## CoSi₂(001)/Pca2_1-Hf₀.₅Zr₀.₅O₂(001)/CoSi₂(001) junction in short circuit with Co termination of both electrodes, 8 cation planes thick, ordered alloy, fluorite-type CoSi2 strained to fit the film, abrupt single-domain model, polarization counted from cubic fluorite, planes counted from the interface that the polarization points away from
r2SCAN+rVV10 results
remark: not checked against measurements; the electrode is strained by up to 5.1%
mean cation Bader charge in cation plane 1: 2.61 e
mean cation Bader charge in cation plane 2: 2.66 e
mean cation Bader charge in cation plane 3: 2.66 e
mean cation Bader charge in cation plane 4: 2.67 e
mean cation Bader charge in cation plane 5: 2.67 e
mean cation Bader charge in cation plane 6: 2.67 e

## shorted FeCAP made of (111)-oriented Pca21 Hf₀.₅Zr₀.₅O₂ and Ru(0001) electrodes, 6 cation planes thick, ordered alloy, hcp Ru strained to fit the film, abrupt single-domain model, polarization counted from cubic fluorite, with 1 O removed for each outermost cation at its top interface, polarized toward the top interface, planes counted from the interface that the polarization points away from
r2SCAN+rVV10 results
remark: not checked against measurements
mean cation Bader charge in cation plane 1: 2.56 e
mean cation Bader charge in cation plane 2: 2.67 e
mean cation Bader charge in cation plane 3: 2.67 e
mean cation Bader charge in cation plane 4: 2.67 e
mean cation Bader charge in cation plane 5: 2.66 e
mean cation Bader charge in cation plane 6: 2.01 e

## (001)-oriented SrRuO₃/P4mm-BaTiO₃/SrRuO₃ heterostructure with SrO-terminated electrodes under short-circuit boundary conditions, 25 cation planes thick, ending in TiO2, cubic perovskite SrRuO3 strained to fit the film, abrupt single-domain model, planes counted from the interface that the polarization points away from
r2SCAN+rVV10 results
remark: not checked against measurements
mean cation Bader charge in cation plane 1: 2.30 e
mean cation Bader charge in cation plane 2: 1.56 e
mean cation Bader charge in cation plane 3: 2.30 e
mean cation Bader charge in cation plane 4: 1.56 e
mean cation Bader charge in cation plane 5: 2.30 e
mean cation Bader charge in cation plane 6: 1.56 e

## short-circuited Pt(001)/BaTiO₃(001)/Pt(001) capacitor with a tetragonal P4mm film, 21 cation planes thick, ending in TiO2, fcc Pt strained to fit the film, abrupt single-domain model, planes counted from the interface that the polarization points away from
r2SCAN+rVV10 results
remark: not checked against measurements
mean cation Bader charge in cation plane 1: 2.18 e
mean cation Bader charge in cation plane 2: 1.57 e
mean cation Bader charge in cation plane 3: 2.29 e
mean cation Bader charge in cation plane 4: 1.56 e
mean cation Bader charge in cation plane 5: 2.29 e
mean cation Bader charge in cation plane 6: 1.56 e

## shorted FeCAP made of (001)-oriented Pca21 Hf₀.₅Zr₀.₅O₂ and Mo(110) electrodes, 8 cation planes thick, ordered alloy, bcc Mo strained to fit the film, abrupt single-domain model, polarization counted from cubic fluorite, polarized from bottom to top, with one O vacancy between cation planes 4 and 5 from the bottom, on a site that is fourfold in the bulk, one per 79 Å², neutral cell, planes counted from the interface that the polarization points away from
r2SCAN+rVV10 results
remark: not checked against measurements
mean cation Bader charge in cation plane 1: 2.45 e
mean cation Bader charge in cation plane 2: 2.67 e
mean cation Bader charge in cation plane 3: 2.67 e
mean cation Bader charge in cation plane 4: 2.54 e
mean cation Bader charge in cation plane 5: 2.59 e
mean cation Bader charge in cation plane 6: 2.67 e

## wurtzite AlN(0001) thin film sandwiched between IrAl(110) electrodes under short-circuit conditions, 8 cation layers thick, CsCl-type IrAl strained to match the film, single domain with abrupt interfaces, layers numbered along the polarization direction
r2SCAN+rVV10 results
remark: not checked against measurements; the electrode is strained by up to 5.8%
mean cation Bader charge in cation plane 1: 2.39 e
mean cation Bader charge in cation plane 2: 2.40 e
mean cation Bader charge in cation plane 3: 2.40 e
mean cation Bader charge in cation plane 4: 2.40 e
mean cation Bader charge in cation plane 5: 2.40 e
mean cation Bader charge in cation plane 6: 2.40 e

## shorted FeCAP made of (001)-oriented Pca21 Hf₀.₅Zr₀.₅O₂ and Rh(110) electrodes, 8 cation planes thick, ordered alloy, fcc Rh strained to fit the film, abrupt single-domain model, polarization counted from cubic fluorite, polarized from bottom to top, with one O vacancy in the outermost layer at the top interface, one per 79 Å², neutral cell, planes counted from the interface that the polarization points away from
r2SCAN+rVV10 results
remark: not checked against measurements
mean cation Bader charge in cation plane 1: 2.59 e
mean cation Bader charge in cation plane 2: 2.67 e
mean cation Bader charge in cation plane 3: 2.67 e
mean cation Bader charge in cation plane 4: 2.67 e
mean cation Bader charge in cation plane 5: 2.67 e
mean cation Bader charge in cation plane 6: 2.67 e

## shorted capacitor of wurtzite Al0.67Sc0.33N (0001) on Pt(111) and under Al(111), 8 cation planes thick, ordered alloy with zigzag chains of the rarer cation, fcc Pt and fcc Al strained to fit the film, abrupt single-domain model, polarized away from the top interface, planes counted from the interface that the polarization points away from
r2SCAN+rVV10 results
remark: not checked against measurements; an electrode reconstructed
mean cation Bader charge in cation plane 1: 2.22 e
mean cation Bader charge in cation plane 2: 2.23 e
mean cation Bader charge in cation plane 3: 2.22 e
mean cation Bader charge in cation plane 4: 2.22 e
mean cation Bader charge in cation plane 5: 2.23 e
mean cation Bader charge in cation plane 6: 2.22 e

## a shorted capacitor of wurtzite ZnO (0001) between Pd(111) electrodes, 8 cation planes thick, fcc Pd strained to fit the film, abrupt single-domain model, planes counted from the interface that the polarization points away from
r2SCAN+rVV10 results
remark: not checked against measurements
mean cation Bader charge in cation plane 1: 1.26 e
mean cation Bader charge in cation plane 2: 1.27 e
mean cation Bader charge in cation plane 3: 1.27 e
mean cation Bader charge in cation plane 4: 1.27 e
mean cation Bader charge in cation plane 5: 1.27 e
mean cation Bader charge in cation plane 6: 1.27 e

## a shorted capacitor of polar (Pca21) HfO2 (001) between VO2-ended SrVO3(001) electrodes, 8 cation planes thick, cubic perovskite SrVO3 strained to fit the film, abrupt single-domain model, polarization counted from cubic fluorite, planes counted from the interface that the polarization points away from
r2SCAN+rVV10 results
remark: not checked against measurements; the electrode is strained by up to 7.2%; an electrode reconstructed
mean cation Bader charge in cation plane 1: 2.65 e
mean cation Bader charge in cation plane 2: 2.66 e
mean cation Bader charge in cation plane 3: 2.66 e
mean cation Bader charge in cation plane 4: 2.66 e
mean cation Bader charge in cation plane 5: 2.66 e
mean cation Bader charge in cation plane 6: 2.66 e

## PbTiO₃(001) thin-film capacitor (polar tetragonal P4mm phase) with VN(001) electrodes at zero bias (short circuit), 17 cation planes thick, ending in PbO, rock-salt VN strained to fit the film, abrupt single-domain model, planes counted from the interface that the polarization points away from
r2SCAN+rVV10 results
remark: not checked against measurements; the electrode is strained by up to 5.3%
mean cation Bader charge in cation plane 1: 1.30 e
mean cation Bader charge in cation plane 2: 2.25 e
mean cation Bader charge in cation plane 3: 1.42 e
mean cation Bader charge in cation plane 4: 2.27 e
mean cation Bader charge in cation plane 5: 1.42 e
mean cation Bader charge in cation plane 6: 2.28 e

## shorted capacitor of polar (Pca21) Hf0.5Zr0.5O2 (001) on Ti-ended TiN(111) and under W(110), 8 cation planes thick, ordered alloy, rock-salt TiN and bcc W strained to fit the film, abrupt single-domain model, polarization counted from cubic fluorite, polarized away from the top interface, planes counted from the interface that the polarization points away from
r2SCAN+rVV10 results
remark: not checked against measurements; the film became distorted at an interface
mean cation Bader charge in cation plane 1: 2.41 e
mean cation Bader charge in cation plane 2: 2.67 e
mean cation Bader charge in cation plane 3: 2.67 e
mean cation Bader charge in cation plane 4: 2.67 e
mean cation Bader charge in cation plane 5: 2.67 e
mean cation Bader charge in cation plane 6: 2.64 e